Within LAK, Pb2Cd3HgSe2Te4 [Cm] (remark: doubtful: it includes the strain energy of another functional's geometry) is found to have an energy of mixing from PbCd2SeTe2 and PbHg2SeTe2 in the Cm structure of -1.646 meV/atom.